{"formula": "cubic cobalt monosilicide", "sg": "P213", "case": "diffusion of interstitial Cl, Cl2 atmosphere at 1 bar, treated as a dilute solid solution with no compound precipitation", "xc": "r²SCAN + harmonic transition-state theory", "remark": "not checked against measurements; the small cell strains the interstitial, raising its energy; the small cell strains the saddle, raising its energy; one saddle of the network is mostly a move of host atoms, with an assumed prefactor; an unconverged hop may be higher; a lower path may have been missed", "log₁₀[Φ/(atoms m⁻¹ s⁻¹)] at 100 °C": -113.2, "log₁₀[Φ/(atoms m⁻¹ s⁻¹)] at 400 °C": -55.4, "log₁₀[Φ/(atoms m⁻¹ s⁻¹)] at 800 °C": -28.6}
{"formula": "IrSi", "sg": "Pnma", "case": "F migration by the interstitial mechanism, at rest F takes a site of Si and pushes that atom out, in the fastest direction, along [010], under 1 bar each of HF and H2, as if the solution stayed dilute and no compound formed", "xc": "r²SCAN+rVV10 + harmonic transition-state theory on rescaled r²SCAN geometries and vibrations", "remark": "not checked against measurements; the barrier along one axis is at rougher settings; one hop wasn't confirmed by a DFT saddle, so a barrier may be higher", "log₁₀[Φ/(atoms m⁻¹ s⁻¹)] at 100 °C": -33.1, "log₁₀[Φ/(atoms m⁻¹ s⁻¹)] at 400 °C": -10.9, "log₁₀[Φ/(atoms m⁻¹ s⁻¹)] at 800 °C": -0.5}
{"formula": "tetragonal molybdenum disilicide", "sg": "I4/mmm", "case": "diffusion of interstitial B, fastest direction: [001], at 1 bar B2H6 and 1 bar H2, dilute limit, compound formation neglected", "xc": "PBEsol + harmonic transition-state theory on rescaled r²SCAN geometries and vibrations", "remark": "not checked against measurements", "log₁₀[Φ/(atoms m⁻¹ s⁻¹)] at 100 °C": -27.6, "log₁₀[Φ/(atoms m⁻¹ s⁻¹)] at 400 °C": -2.9, "log₁₀[Φ/(atoms m⁻¹ s⁻¹)] at 800 °C": 8.6}
{"formula": "tetragonal ruthenium dioxide", "sg": "P42/mnm", "case": "diffusion of interstitial P, parallel to the (001) plane, where diffusion is fastest, p(P2) = 1 bar, dilute limit, compound formation neglected", "xc": "r²SCAN+rVV10 + harmonic transition-state theory on rescaled r²SCAN geometries and vibrations", "remark": "not checked against measurements; run without spin, though r2SCAN would give the crystal moments; one saddle of the network is mostly a move of host atoms, with an assumed prefactor; a lower path may have been missed; beyond the dilute limit, so only a formal value", "log₁₀[Φ/(atoms m⁻¹ s⁻¹)] at 100 °C": 8.5, "log₁₀[Φ/(atoms m⁻¹ s⁻¹)] at 400 °C": 12.2, "log₁₀[Φ/(atoms m⁻¹ s⁻¹)] at 800 °C": 14.0}
{"formula": "cubic gold", "sg": "Fm-3m", "case": "diffusion of interstitial F, HF and H2 partial pressures of 1 bar each, dilute-solution approximation, compound formation neglected", "xc": "RPBE + harmonic transition-state theory on rescaled r²SCAN geometries and vibrations", "remark": "not checked against measurements", "log₁₀[Φ/(atoms m⁻¹ s⁻¹)] at 100 °C": -24.9, "log₁₀[Φ/(atoms m⁻¹ s⁻¹)] at 400 °C": -5.8, "log₁₀[Φ/(atoms m⁻¹ s⁻¹)] at 800 °C": 3.2}
{"formula": "hexagonal tantalum nitride", "sg": "P-6m2", "case": "diffusion of interstitial P, P on the N site with that N atom displaced, fastest direction, in the (001) plane, 1 bar P2, dilute limit, no compound formation", "xc": "PBEsol + harmonic transition-state theory on rescaled r²SCAN geometries and vibrations", "remark": "not checked against measurements; the small cell strains the interstitial, raising its energy; the small cell strains the saddle, raising its energy; a lower path may have been missed", "log₁₀[Φ/(atoms m⁻¹ s⁻¹)] at 100 °C": -110.8, "log₁₀[Φ/(atoms m⁻¹ s⁻¹)] at 400 °C": -53.5, "log₁₀[Φ/(atoms m⁻¹ s⁻¹)] at 800 °C": -27.1}
{"formula": "HfB2", "sg": "P6/mmm", "case": "C migration by the interstitial mechanism, in the fastest direction, within the (001) plane, under 1 bar each of CH4 and H2, as if the solution stayed dilute and no compound formed", "xc": "r²SCAN + harmonic transition-state theory", "remark": "not checked against measurements", "log₁₀[Φ/(atoms m⁻¹ s⁻¹)] at 100 °C": -74.7, "log₁₀[Φ/(atoms m⁻¹ s⁻¹)] at 400 °C": -29.1, "log₁₀[Φ/(atoms m⁻¹ s⁻¹)] at 800 °C": -7.6}
{"formula": "hexagonal rhenium", "sg": "P63/mmc", "case": "diffusion of interstitial F, ∥ [001] (fastest axis), P_F2 = 1 bar, hypothetical dilute solid solution with no compound formed", "xc": "RPBE + harmonic transition-state theory on rescaled r²SCAN geometries and vibrations", "remark": "not checked against measurements; reaching this path from the most stable site may cost more", "log₁₀[Φ/(atoms m⁻¹ s⁻¹)] at 100 °C": -27.2, "log₁₀[Φ/(atoms m⁻¹ s⁻¹)] at 400 °C": -7.3, "log₁₀[Φ/(atoms m⁻¹ s⁻¹)] at 800 °C": 2.0}
{"formula": "orthorhombic titanium disilicide", "sg": "Cmcm", "case": "diffusion of interstitial He, along the fastest direction [001], He pressure of 1 bar, assuming a dilute solution and no compound formation", "xc": "r²SCAN+rVV10 + harmonic transition-state theory on rescaled r²SCAN geometries and vibrations", "remark": "not checked against measurements; the barrier within one plane is at rougher settings; reaching this path from the most stable site may cost more", "log₁₀[Φ/(atoms m⁻¹ s⁻¹)] at 100 °C": -51.4, "log₁₀[Φ/(atoms m⁻¹ s⁻¹)] at 400 °C": -21.5, "log₁₀[Φ/(atoms m⁻¹ s⁻¹)] at 800 °C": -7.7}
{"formula": "tetragonal tungsten disilicide", "sg": "I4/mmm", "case": "diffusion of interstitial F, fastest diffusion direction, in the (001) plane, p(HF) = p(H2) = 1 bar, assuming a dilute solution and no compound formation", "xc": "PBEsol + harmonic transition-state theory on rescaled r²SCAN geometries and vibrations", "remark": "not checked against measurements", "log₁₀[Φ/(atoms m⁻¹ s⁻¹)] at 100 °C": -62.5, "log₁₀[Φ/(atoms m⁻¹ s⁻¹)] at 400 °C": -26.8, "log₁₀[Φ/(atoms m⁻¹ s⁻¹)] at 800 °C": -10.1}
{"formula": "TaSi2", "sg": "P6222", "case": "Cl migration by the interstitial mechanism, in the fastest direction, within the (001) plane, under 1 bar each of HCl and H2, as if the solution stayed dilute and no compound formed", "xc": "PBEsol + harmonic transition-state theory on rescaled r²SCAN geometries and vibrations", "remark": "not checked against measurements; one saddle of the network is mostly a move of host atoms, with an assumed prefactor", "log₁₀[Φ/(atoms m⁻¹ s⁻¹)] at 100 °C": -92.5, "log₁₀[Φ/(atoms m⁻¹ s⁻¹)] at 400 °C": -43.6, "log₁₀[Φ/(atoms m⁻¹ s⁻¹)] at 800 °C": -20.8}
{"formula": "VC", "sg": "Fm-3m", "case": "B migration by the interstitial mechanism, under 1 bar each of B2H6 and H2, as if the solution stayed dilute and no compound formed", "xc": "RPBE + harmonic transition-state theory on rescaled r²SCAN geometries and vibrations", "remark": "not checked against measurements; run without spin, though r2SCAN would give the crystal moments", "log₁₀[Φ/(atoms m⁻¹ s⁻¹)] at 100 °C": -22.8, "log₁₀[Φ/(atoms m⁻¹ s⁻¹)] at 400 °C": -0.3}